Computed values

Crystal & Space group & System & Functional & Remark & Result \\
\hline
clean c-TaN(100) with a distorted structure & - & surface Ta atom (bonded to 5 N, and to Cl and Zr of the adsorbate; 0.5 Å below the adsorbate-free surface's top heavy atom; one of 2 alike) beside intact adsorbed ZrCl4, coverage 0.65 per nm² & r2SCAN ΔSCF on r2SCAN+rVV10 geometries & its lab check passed, but had no case like this; the thin slab distorts; the surface is metastable, as it has a lower form; the slab is probably too thin, so it may be 0.4 eV off; its calibration, in a metal, may not carry over & core-level Ta 4f7/2 binding energy (from the Fermi level, calibrated to one measured line) 23.82 eV \\
trigonal Cu2Al3 & P-3m1, no. 164 & free-standing (10-10) slab, 0.43 nm thick,, 4 atomic layers, both faces Al-terminated, 300 K, current along [1-210] & PBEsol on rescaled r2SCAN geometries & not checked against measurements & ballistic conductance per width (Fermi level shifted by -0.2 eV) 6.91 G₀/nm; ballistic conductance per width (Fermi level shifted by -0.1 eV) 6.87 G₀/nm; ballistic conductance per width (Fermi level shifted by +0.1 eV) 6.43 G₀/nm; ballistic conductance per width (Fermi level shifted by +0.2 eV) 5.51 G₀/nm \\
CN adlayer on the Al/Cu-terminated (001) surface of η2-CuAl (axis setting b < c < a) & - & 1.23 nm² cell & optB88-vdW//rev-vdW-DF2 & not checked against measurements; the surface itself rearranges; may be far too high, as forms that rebuild the surface were set aside & mean formation energy per adsorbate (9.7 per nm², against CH4(g), NH3(g) and H2(g)) 2.42 eV \\
SiO2 film on the Si(001) substrate & - & Si atom (bonded to 4 Si at 2.35 to 2.54 Å; 4.2 Å from the defect's centre; 6.6 Å into the Si from the other interface) at interstitial H (charge -1; 8.9 Å into the Si from the interface) in a stack & r2SCAN ΔSCF on HSE06 geometries & atoms' shifts narrowly missed their lab check; one small model of the interface; the frozen core made Si's shifts 12% too large in test molecules & core-level Si 2p binding-energy shift (relative to the mean line inside the Si without the defect) -0.75 eV \\
clean (001) surface of monoclinic HfO2 & - & ordered monolayer of the alcohol C10H5F17O (R-OH → RO* + H*, R = 1H,1H,2H,2H-perfluorodecyl, H* on a surface anion) & optB88-vdW on rev-vdW-DF2 geometries & this kind of calculation missed its lab check; at one density or more, the reference surface relaxed to a lower form & packing density with the lowest energy per molecule (out of 1.9, 2.53 and 3.79) 1.90 molecules/nm² \\
gaseous InMe3(OH2) & - & name: aquatrimethylindium & G0W0@ωB97X-D3(BJ)//ωB97X-D3(BJ) & not checked against measurements & binding energy of occupied level 8 (counted from the highest, with levels of like energy grouped) 20.9 eV; binding energy of occupied level 9 (counted from the highest, with levels of like energy grouped) 21.3 eV; binding energy of occupied level 10 (counted from the highest, with levels of like energy grouped) 23.1 eV; binding energy of occupied level 11 (counted from the highest, with levels of like energy grouped) 23.2 eV; binding energy of occupied level 12 (counted from the highest, with levels of like energy grouped) 33.6 eV \\
monoclinic ScAl7N8 & Cm, no. 8 & Gd_{Sc}, an ordered alloy, with the pure elements as reservoirs & HSE06 & a hybrid suits this metal reservoir poorly; the guest's 4f shell is frozen; not checked against measurements & formation energy with Fermi level in mid gap 2.12 eV; most stable charge with Fermi level in mid gap 0.00 e; formation energy with Fermi level at valence band top (charge +1) 1.54 eV; formation energy with Fermi level at valence band top (charge 0) 2.12 eV \\
Ge on Al's site near the interface of amorphous Al2O3 on amorphous InGa3Zn2O8 & - & 0.1 Å into the amorphous InGa3Zn2O8 from interface 1, at a site bonded to 5 O, Fermi level at the VBM of amorphous InGa3Zn2O8, against Ge and fcc Al & HISS & one site in one model; a hybrid's energy for a metal is a doubtful reference; not checked against measurements & formation energy (charge +1) 0.59 eV \\
tetragonal MgZnSe2 & P-4m2, no. 115 & C_{Zn}, an ordered alloy & r2SCAN+rVV10 with HSE06 band edges & the host's gap may be too narrow & transition level above valence band (+2/+1) 0.98 eV; transition level below conduction band (+2/+1) 1.96 eV; transition level above valence band (+1/0) 1.40 eV; transition level below conduction band (+1/0) 1.55 eV; transition level above valence band (0/-1) 2.14 eV; transition level below conduction band (0/-1) 0.80 eV \\
an extra Ru atom in amorphous Sc2O3 & - & charge +1, Fermi level at mid-gap, mean over cells' lowest sites & r²SCAN & not checked against measurements; a learned potential made the glass & solution energy (against bulk Ru) 2.69 eV; solution energy (against a free Ru atom) -3.58 eV \\
solid Co(C15H23Si2)(cod) (C15H23Si2 has SMILES C[Si](C)(C)c1cc([Si](C)(C)C)[c-]2ccccc12) & - & molecular crystal, space group P21/c, 4 formula units per primitive cell & r2SCAN+rVV10//rev-vdW-DF2 & the same calculation in rev-vdW-DF2 missed its lab check on differences between like compounds & static sublimation energy (no vibrations) 140.8 kJ/mol; sublimation enthalpy at 298 K (estimated as the static energy minus 2RT) 135.8 kJ/mol \\
the reaction Ir(EtCp)(chd)* → Ir(chd)* + (EtCp)* on Ir(211) precovered with 5.5 H per nm² & - & 1.82 nm² cell, chd: 1,3-cyclohexadiene & r2SCAN+rVV10//rev-vdW-DF2 & the same calculation in rev-vdW-DF2 missed its lab check on clean surfaces' barriers & energy of the transition state relative to the gas-phase reactant -4.09 eV; energy of the transition state less that on the clean surface, both relative to the gas 1.49 eV \\
silicon–oxygen bond rupture by HF together with a second HF in water for the Si(CH3)2(OH)–OSi(OH)3 cluster representing a low-k organosilicate & - & 3 further explicit waters, etchant at 1 mol/L, its parts already together, associative path & ωB97M-V/SMD//B3LYP-D4 & this method missed its lab check & Gibbs energy barrier at 25 °C (largest rise from the reactants or any minimum reached first) 66.6 kJ/mol; log10 of the Eyring rate per bond in s⁻¹ (25 °C, 1 mol/L of preassociated etchant) 1.1 \\
polar Pca2₁ Hf0.5Zr0.5O2 with cation-site fractions of 12.5% Sc and 6.25% W & - & stress-free, one quasi-random Hf13Zr13Sc4W2O64 cell, uniform polarization reversal with the polar and spacer layers swapping roles & r²SCAN & not checked against measurements; another path to the same state is lower & switching barrier 33.8 meV per formula unit \\
TiN & Fm-3m & Be migration by the vacancy mechanism, on N's site, paired with a vacancy of N & PBEsol on r2SCAN geometries & not checked against measurements; activation energies built on it missed their lab check & migration barrier (in all three dimensions) 2.20 eV; top of the highest hop in which the guest moves (above the lowest guest-vacancy pair) 1.95 eV \\
a-In-Zn-O (cation ratio In:Zn = 1:5) & - & metal with a share of the trapped electrons at an O vacancy holding one H (charge -1; with two electrons trapped on metals) & r²SCAN & such values missed their lab check; a learned potential made the glass; most sites may ionize in a larger cell; some sites include a lasting rearrangement of the glass; most sites are probably less stable than at charge +1 & size of the quadrupole coupling C_Q of ⁶⁷Zn (mean over 22 sites where that is Zn) 23.4 MHz; size of the quadrupole coupling C_Q of ⁶⁷Zn (lowest of 22 sites where that is Zn) 10.5 MHz; size of the quadrupole coupling C_Q of ⁶⁷Zn (highest of 22 sites where that is Zn) 44.4 MHz; scatter (1σ) of the size of the quadrupole coupling C_Q of ⁶⁷Zn (over 22 sites where that is Zn) 10.9 MHz; size of the quadrupole coupling C_Q of ⁶⁷Zn (mean over the 4 sites where it's bonded to 2 O) 40.2 MHz; size of the quadrupole coupling C_Q of ⁶⁷Zn (mean over the 4 sites where it's bonded to 2 O and 1 H) 26.7 MHz \\